ZnTlAsSe (space group R3m, no. 160)
functional: PET-OMat-S (machine-learned potential)
G_VRH: 20.48 GPa
Hill Young's modulus EH: 53.19 GPa
elastic stiffness constant C11: 76.91 GPa
elastic stiffness constant C12: 31.51 GPa
elastic stiffness constant C13: 24.24 GPa
elastic stiffness constant C33: 82.77 GPa

delafossite PtCoO2, ε_biax = +3% in the (10-10) plane
functional: optB88-vdW
remark: doubtful: the average over energy may be far from the value at the Fermi level itself, and can even change the other way
near-Fermi-level density of states (DOS, window half-width ≈ 0.2 eV): 0.302 states/eV per atom